When a Si substitutional (Si_Ge) (site 1 of 2) in Ge-III (1 of 24 replaced) is calculated with DFT-PBE, the lattice constant a is 6.002 Å, the lattice constant c is 7.102 Å, the mean distance from the doped site to its 4 nearest neighbours is 2.466 Å and the change in volume per atom is -0.608 %.